First-principles data

HSE06 ΔSCF on r²SCAN+rVV10 geometries predicts that a surface Hf atom (bonded to 5 O and N, and to N of the adsorbate; 1.2 Å below the adsorbate-free surface's top heavy atom) beside intact adsorbed N2H4 on aminated monoclinic HfO2(001), with 3.8 bridging NH2 and 3.8 bridging OH per nm² (coverage 0.95 per nm²) (remark: its lab check passed, but had no case like this; the surface is metastable, as it has a lower form; less sure for a transition metal in a compound) has a Hf 4f7/2 BE shift from the substrate signal of -0.20 eV.

RPBE//rev-vdW-DF2 predicts that CH₃N(CH₃)CH₂CH₂ on the Al-terminated (10-11) surface of Ni₂Al₃ (remark: the same calculation in rev-vdW-DF2 missed its lab check) has an E_form (ref. CH₄(g), NH₃(g), H₂(g)) of 3.56 eV.

HSE06 on r²SCAN geometries gives an H atom (of a hydroxyl; nearest O at 0.997 and 1.64 Å; its O has Zn at 2.01 Å (which has 4 O), Zn at 2.01 Å (4 O), Ga at 2.03 Å (5 O)) at interstitial H (charge +1; as a hydroxyl; nearest metals Zn at 2.3 Å, Zn at 2.4 Å, Ga at 2.5 Å, Zn at 2.6 Å and Ga at 2.7 Å) in amorphous In-Ga-Zn oxide (In:Ga:Zn = 1:3:6) (remark: such values missed their lab check, which had only other elements; a learned potential made the glass) a C_Q(²H) of 0.197 MHz and a quadrupolar asymmetry of 0.05.

r²SCAN on r²SCAN+rVV10 geometries gives a free-standing (010) film of 6 cation layers cut from polar orthorhombic (Pca21) HfO2 (polar axis c, 2×1 cell, bare, doped with 2 Y for Hf and 1 O vacancy per 53 Å² cell, dopants in the second cation layer at the face with the higher vacuum level before doping) (remark: the same calculation in r2SCAN+rVV10 missed its lab check; includes the doped film's leaving its phase with the dopants in the middle) an Y segregation energy relative to the slab centre (negative if favourable) of 0.209 eV per Y.